- sodium-doped SnSe with a dopant concentration of 10^19.6 cm⁻³, grown at 625 °C and anion share 0.3: VASP (PBEsol) decimal logarithm of the hole number density per cubic centimetre 19.66, acceptor binding energy 0.00147 eV, compensating charge density (log10 of the value in cm⁻³) 15.92, dopant supersaturation -0.365 eV
- sodium-doped SnS with a dopant concentration of 10^20.35 cm⁻³, grown at 700 °C and anion share 1: HSE (33% exact exchange) defect energies in mass action decimal logarithm of the hole number density per cubic centimetre 20.35, compensating charge density (log10 of the value in cm⁻³) 17.93, dopant supersaturation 0.0620 eV
- phosphorus-doped MoS2 with a dopant concentration of 10^17.85 cm⁻³, grown at 1100 °C with anion share 0.75 and a hydrogen partial pressure of 10^0 bar: VASP (PBEsol) (remark: hydrogen from H2 or its compound with the anion, whichever gives it the lower chemical potential) decimal logarithm of the hole number density per cubic centimetre 17.52, compensating charge density (log10 of the value in cm⁻³) 13.03, log₁₀(solubility/cm⁻³) 18.79, dopant supersaturation -0.277 eV
- Si, doped with 10^19.75 cm⁻³ Ga, grown at 1200 °C with 10^−1 bar of hydrogen, annealed at 300 °C: VASP (PBEsol with hybrid band edges) decimal logarithm of the hole number density per cubic centimetre 19.75, dopant supersaturation -0.164 eV